Computed values

| Crystal | Space group | System | Method | Remark | Result |
|---|---|---|---|---|---|
| the reaction Mo(N(CH3)2)(NH2)* → Mo(HN(CH3)2)(NH)* on Mo/N-terminated β-Mo2N(001) | - | - | r²SCAN+rVV10//rev-vdW-DF2 | this method puts whole depositions too far uphill | reaction energy (each species adsorbed separately) 0.97 eV |
| amorphous In-Ga mixed oxide with a molar In-to-Ga ratio of 1:2 | - | O atom (neighbours Ga at 1.84 Å (which has 4 O), Ga at 1.85 Å (4 O), In at 2.20 Å (4 O); 3.03 Å from the defect) at an O vacancy (charge +1; the missing O was bonded to 1 In and 2 Ga; nearest metals Ga at 1.7 Å, In at 2.1 Å, Ga at 2.5 Å, In at 3.1 Å and Ga at 3.6 Å) | LAK on r²SCAN geometries | a learned potential made the glass; this form is never the stable one in HSE06 | net s spin on the atom (in its PAW sphere) 0.009 electrons; net p spin on the atom (in its PAW sphere) 0.066 electrons |
| clean Ru(0001) | - | full inhibitor layer of methanesulfonic acid (bound by MeSO3H → CH3SO3* + ½ H2), 1.57 nm² cell, 5.7 molecules per nm² | rev-vdW-DF2//r²SCAN+rVV10 | r2SCAN+rVV10 missed its lab check on layers' densities and losses | mean reaction energy per molecule -1.69 eV; reaction energy of putting back the most weakly held molecule -0.95 eV |
| amorphous SiO2 surface bearing 4.1 OH groups per nm² | - | HfCl4 adsorbed on a full inhibitor layer of pivalic acid (bound by tBuCOOH + OH* → C5H9O2* + H2O; 2.8 per nm²), 1.45 nm² cell, gas at 10 Pa | transition-state theory on rev-vdW-DF2//r²SCAN+rVV10 | not checked against measurements; one patch of a glass that a learned potential made; the slab has a lower form; with estimated vibrations | log10 of the equilibrium fractional coverage by the intact molecule, ignoring reactions (250 °C) -6.2 |
| monoclinic HfO2 | - | vacancy–La complex (Vac_O–La_Hf), on the O site with 3 Hf neighbours at a mean 2.08 Å, net spin 0 μB at charge +1 and 1 μB at charge 0 | DD-r²SCAN + one-dimensional multiphonon theory with HSE06 coupling | near or past the s-wave limit, so it only shows fast capture; such values missed their lab check badly, and real capture can be far faster | direct multiphonon capture cross-section at 300 K (electron capture at charge +1) 9.3e-16 cm² |
| N substituting for O at the 180° domain wall on (100) in ferroelectric orthorhombic (Pca2_1) ZrO2 | - | with the tetragonal pattern reversed and the polar layers in register, charge -1, defect at (0.25, 0.25, 0.25) of the non-polar parent's cell, 4-fold O site, one defect per 51 Å² of wall, wall moving with oxygen crossing the cation plane | r²SCAN on r²SCAN+rVV10 geometries | not checked against measurements | barrier for the same area of wall without the defect 0.071 eV |
| tetragonal Ni2CaP2 | I4/mmm | averaged over orientations, single crystal with fully diffuse surfaces | PBEsol + a Boltzmann size-effect model | not checked against measurements; its bulk resistivity comes from a calculation that missed its lab check | square-wire resistivity at 295 K (5 nm wide) 38.7 μΩ cm; square-wire resistivity at 295 K (10 nm wide) 26.1 μΩ cm; square-wire resistivity at 295 K (20 nm wide) 19.6 μΩ cm; square-wire resistivity at 295 K (50 nm wide) 15.7 μΩ cm |
| diamond cubic Si | Fd-3m | S on Si's site next to a vacancy of Si, charge +1, spin 1/2, about Cs symmetry, nucleus: Si with 4 Si at 2.35 to 2.36 Å, 5.89 Å from the atom with the most spin | DD-PBE0 on HSE06 geometries | the isotropic part lacks core polarization | isotropic ²⁹Si hyperfine coupling a -11.6 MHz; axial ²⁹Si hyperfine coupling b (A∥ = a + 2b) -1.80 MHz |